Boltzmann equation in PET-OMat, on a structure that the potential relaxed and DFT didn't, with P's mass set to 74.9 predicts that AcP (Fm-3m) (temperature: 300, mass of: P, mass: 74.9) has an average κL at room temperature (MLIP, BTE, one element's mass modified) of 9.39 W/mK, a κL along the highest-κL direction with one element's mass modified (BTE, MLIP, 300 K) of 9.39 W/mK, a phonon thermal conductivity κph in the lowest-κ direction at room temperature, from the Boltzmann equation with an ML potential and a modified mass for one element of 9.39 W/mK, a κ_lat anisotropy (max/min) at room temperature from the phonon BTE using an ML potential, with mass substitution on one element of 1.00, an average isotopically pure lattice thermal conductivity at room temperature (BTE, machine-learning potential, atomic mass of one element changed) of 9.39 W/mK and an average phonon linewidth-to-frequency ratio at room temperature from the Boltzmann transport equation using a machine-learned potential with the mass of one element altered of 1.00 %.

Boltzmann equation in PET-MAD, on a structure that the potential relaxed and DFT didn't, with Sn's mass set to 47.9 gives orthorhombic SnSc2O5 (Cmcm, no. 63) (temperature: 300, mass of: Sn, mass: 47.9) an average κL at room temperature (MLIP, BTE, one element's mass modified) of 15.89 W/mK, a κL along the highest-κL direction with one element's mass modified (BTE, MLIP, 300 K) of 17.85 W/mK, a phonon thermal conductivity κph in the lowest-κ direction at room temperature, from the Boltzmann equation with an ML potential and a modified mass for one element of 12.84 W/mK, a κ_lat anisotropy (max/min) at room temperature from the phonon BTE using an ML potential, with mass substitution on one element of 1.39, an average isotopically pure lattice thermal conductivity at room temperature (BTE, machine-learning potential, atomic mass of one element changed) of 15.94 W/mK and an average phonon linewidth-to-frequency ratio at room temperature from the Boltzmann transport equation using a machine-learned potential with the mass of one element altered of 1.58 %.

Boltzmann equation in PET-OMat, on a structure that the potential relaxed and DFT didn't, with Al's mass set to 45 predicts that tetragonal IrAl2O6 (P4_2/mnm, no. 136) (temperature: 300, mass of: Al, mass: 45.0) (remark: without scattering by electrons or spins) has an average κL at room temperature (MLIP, BTE, one element's mass modified) of 25.53 W/mK, a κL along the highest-κL direction with one element's mass modified (BTE, MLIP, 300 K) of 26.59 W/mK, a phonon thermal conductivity κph in the lowest-κ direction at room temperature, from the Boltzmann equation with an ML potential and a modified mass for one element of 25.00 W/mK, a κ_lat anisotropy (max/min) at room temperature from the phonon BTE using an ML potential, with mass substitution on one element of 1.06, an average isotopically pure lattice thermal conductivity at room temperature (BTE, machine-learning potential, atomic mass of one element changed) of 25.99 W/mK and an a-axis lattice thermal conductivity at room temperature (BTE, machine-learned potential, atomic mass of one element modified) of 25.00 W/mK.

Boltzmann equation in PET-MAD, on a structure that the potential relaxed and DFT didn't, with Sn's mass set to 47.9 gives Ca2Sn3O8 (C2/m) (temperature: 300, grain: 20, mass of: Sn, mass: 47.9) an average κL at room temperature (MLIP, BTE, one element's mass modified) of 11.05 W/mK, a κL along the highest-κL direction with one element's mass modified (BTE, MLIP, 300 K) of 12.85 W/mK, a phonon thermal conductivity κph in the lowest-κ direction at room temperature, from the Boltzmann equation with an ML potential and a modified mass for one element of 7.44 W/mK, a κ_lat anisotropy (max/min) at room temperature from the phonon BTE using an ML potential, with mass substitution on one element of 1.73, an average isotopically pure lattice thermal conductivity at room temperature (BTE, machine-learning potential, atomic mass of one element changed) of 11.17 W/mK and an average phonon linewidth-to-frequency ratio at room temperature from the Boltzmann transport equation using a machine-learned potential with the mass of one element altered of 1.20 %.

Boltzmann equation in PET-MAD, on a structure that the potential relaxed and DFT didn't, with P's mass set to 74.9 predicts that rhombohedral Ga3PO7 (R3m, no. 160) (temperature: 300, mass of: P, mass: 74.9) has an average κL at room temperature (MLIP, BTE, one element's mass modified) of 4.63 W/mK, a κL along the highest-κL direction with one element's mass modified (BTE, MLIP, 300 K) of 4.80 W/mK, a phonon thermal conductivity κph in the lowest-κ direction at room temperature, from the Boltzmann equation with an ML potential and a modified mass for one element of 4.54 W/mK, a κ_lat anisotropy (max/min) at room temperature from the phonon BTE using an ML potential, with mass substitution on one element of 1.06, an average isotopically pure lattice thermal conductivity at room temperature (BTE, machine-learning potential, atomic mass of one element changed) of 4.64 W/mK and an average phonon linewidth-to-frequency ratio at room temperature from the Boltzmann transport equation using a machine-learned potential with the mass of one element altered of 2.98 %.

Boltzmann equation in PET-MAD, on a structure that the potential relaxed and DFT didn't, with Bi's mass set to 74.9 gives cubic BiAc (Fm-3m, no. 225) (temperature: 300, mass of: Bi, mass: 74.9) (remark: without scattering by electrons; metallic, and in good metals electrons carry most of the heat; the lattice part leaves out scattering by electrons, so may be too high) an average κL at room temperature (MLIP, BTE, one element's mass modified) of 5.13 W/mK, a κL along the highest-κL direction with one element's mass modified (BTE, MLIP, 300 K) of 5.13 W/mK, a phonon thermal conductivity κph in the lowest-κ direction at room temperature, from the Boltzmann equation with an ML potential and a modified mass for one element of 5.13 W/mK, an average isotopically pure lattice thermal conductivity at room temperature (BTE, machine-learning potential, atomic mass of one element changed) of 5.13 W/mK, an a-axis lattice thermal conductivity at room temperature (BTE, machine-learned potential, atomic mass of one element modified) of 5.13 W/mK and a MLIP-based phonon thermal conductivity in the b direction at room temperature from Boltzmann transport theory with one element's mass artificially altered of 5.13 W/mK.

Boltzmann equation in PET-MAD, on a structure that the potential relaxed and DFT didn't, with Mg's mass set to 112.4 predicts that tetragonal MgGeAs2 (I-42d, no. 122) (temperature: 300, mass of: Mg, mass: 112.4) has an average κL at room temperature (MLIP, BTE, one element's mass modified) of 10.43 W/mK, a κL along the highest-κL direction with one element's mass modified (BTE, MLIP, 300 K) of 10.57 W/mK, a phonon thermal conductivity κph in the lowest-κ direction at room temperature, from the Boltzmann equation with an ML potential and a modified mass for one element of 10.14 W/mK, a κ_lat anisotropy (max/min) at room temperature from the phonon BTE using an ML potential, with mass substitution on one element of 1.04, an average isotopically pure lattice thermal conductivity at room temperature (BTE, machine-learning potential, atomic mass of one element changed) of 10.83 W/mK and an average phonon linewidth-to-frequency ratio at room temperature from the Boltzmann transport equation using a machine-learned potential with the mass of one element altered of 0.80 %.